Crystal & Symmetry & Theory & Lattice constant a [Å] & Lattice constant c [Å] \\
\hline
tetragonal SnGe7 & P-4m2, no. 115 & DFT (r2SCAN) & 4.097 & 11.58 \\